1. Bi2Ti3Si2O13 (No. 1): a learned potential, which relaxed it where DFT didn't MLIP-relaxed volume 12.42 A^3/atom, formation energy ΔEf predicted by a machine-learned interatomic potential (MLIP) for its own relaxed structure -2.662 eV/atom, energy above the convex hull after relaxation with a machine-learned potential alone 85 meV per atom
2. MAX-phase Hf2SnN: the learned potential PET-MAD, at its own relaxed structure and not DFT's MLIP-relaxed volume 16.75 A^3/atom, formation energy ΔEf predicted by a machine-learned interatomic potential (MLIP) for its own relaxed structure -1.120 eV/atom, energy above the convex hull after relaxation with a machine-learned potential alone 17 meV per atom